Simulation summary

[rev-vdW-DF2] Si2Cl6 surface species on C54-TiSi2(131) with Si and Ti in the outermost layer (axis lengths a < b < c): d(Cl_ads–Ti_surf), shortest = 2.61 Å, longest Cl–Si bond in the adsorbed species = 2.11 Å, r(Si–Si) within the adsorbate = 2.37 Å